Computed values

## dissociation of adsorbed CHCHCHCCHC into adsorbed CCHCHCCHC and H on Rh(111)
rev-vdW-DF2 results
remark: this method missed its lab check
activation energy from the adsorbed reactant: 0.34 eV

## CH3NC* → CH2NC* + H* on the Sc/Si-terminated ScSi(010) surface (lattice constants c < a < b)
optB88-vdW//rev-vdW-DF2 results
remark: the same calculation in rev-vdW-DF2 missed its lab check
activation energy from the adsorbed reactant: 1.02 eV

## the reaction Ti(NH3)I2* → Ti(NH2)(HI)I* on N/Ti-terminated TiN(100)
rev-vdW-DF2 results
remark: this method missed its lab check; only an estimate, as no saddle converged; the top lies below the separated reactants or products
activation energy from the adsorbed reactant: 1.04 eV

## the reaction CCH2CH2C* → CCH2CHC* + H* on Ru(0001)
rev-vdW-DF2 results
remark: this method missed its lab check
activation energy from the adsorbed reactant: 0.50 eV

## reaction cyclo[CCCHCHCH]* → CHCHCHCC* on Al-terminated RuAl(100) precovered with 5.6 Cl per nm², lateral cell area: 1.07 nm²
RPBE//rev-vdW-DF2 results
remark: the layer rearranges into a higher form than its reference, and a lower one may exist; the search may have missed a lower arrangement of the layer
activation energy from the adsorbed reactant: 1.59 eV

## O2* dissociation into 2 O* on the Co/Si-terminated CoSi(100) surface
optB88-vdW//rev-vdW-DF2 results
remark: the same calculation in rev-vdW-DF2 missed its lab check; it probably has a faster way to split
activation energy from the adsorbed reactant: 0.09 eV
TS energy vs. gas-phase reactant: -2.31 eV

## decomposition of chemisorbed or physisorbed AlH2F to surface-bound AlHF and H on Al/Ni-terminated NiAl(110)
RPBE//rev-vdW-DF2 results
activation energy from the adsorbed reactant: 0.09 eV
TS energy vs. gas-phase reactant: -1.32 eV

## elementary step SiH3CH3* + * → CH3* + SiH3* on Si-terminated TiSi2(111) in the C54 phase
rev-vdW-DF2 results
remark: this method missed its lab check
activation energy from the adsorbed reactant: 0.81 eV
TS energy vs. gas-phase reactant: 0.38 eV

## decomposition of chemisorbed or physisorbed HCN to surface-bound CN and H on Ni/Si-terminated NiSi(111)
RPBE//rev-vdW-DF2 results
activation energy from the adsorbed reactant: 1.47 eV
TS energy vs. gas-phase reactant: 0.13 eV

## reaction MoCp(CO)2(NO)* → Mo(CO)2(NO)* + (Cp)* on Mo(111)
RPBE//rev-vdW-DF2 results
remark: it probably has a faster way to split
activation energy from the adsorbed reactant: 0.65 eV
TS energy vs. gas-phase reactant: -2.01 eV

## SiH3SiH2* → SiH3* + SiH2* step on the Ni-terminated (100) facet of δ-Ni2Si, indexed with b < a < c
r²SCAN+rVV10//rev-vdW-DF2 results
remark: the same calculation in rev-vdW-DF2 missed its lab check; a bond is so stretched that an adsorbate may be little more than its pieces; the barrier may be too low, as DFT didn't follow the whole path
activation energy from the adsorbed reactant: 0.41 eV

## HCHO(ads) → HCO(ads) + H(ads) on Si-terminated PtSi(011) (axes b < a < c)
optB88-vdW//rev-vdW-DF2 results
remark: the same calculation in rev-vdW-DF2 missed its lab check
activation energy from the adsorbed reactant: 1.51 eV
TS energy vs. gas-phase reactant: -0.51 eV

## ring-opening reaction of cyclo[CCH(O)CHCCHCH]* to adsorbed CHCCHCHCCHO over W(110)
optB88-vdW//rev-vdW-DF2 results
remark: the same calculation in rev-vdW-DF2 missed its lab check
activation energy from the adsorbed reactant: 0.29 eV

## the reaction Al(Me-amd)I2* → Al(Me-amd)I* + I* on Al-terminated θ-CuAl2(001), Me-amd: N,N'-dimethylacetamidinate
optB88-vdW//rev-vdW-DF2 results
remark: the same calculation in rev-vdW-DF2 missed its lab check
activation energy from the adsorbed reactant: 0.08 eV
TS energy vs. gas-phase reactant: -2.07 eV

## reaction Sc(Cp)* → Sc(cyclo[CCHCHCHCH])* + H* on Al/Sc-terminated Al3Sc(111) precovered with 13.8 Al per nm², lateral cell area: 1.16 nm²
rev-vdW-DF2 results
remark: this method missed its lab check on clean surfaces' barriers
activation energy from the adsorbed reactant: 1.63 eV
ETS(covered) − ETS(clean), both relative to the gas phase: 0.76 eV

## CH2NH* → CH2* + NH* on Si-terminated Mo3Si(110)
r²SCAN+rVV10//rev-vdW-DF2 results
remark: the same calculation in rev-vdW-DF2 missed its lab check
activation energy from the adsorbed reactant: 1.53 eV
TS energy vs. gas-phase reactant: -0.25 eV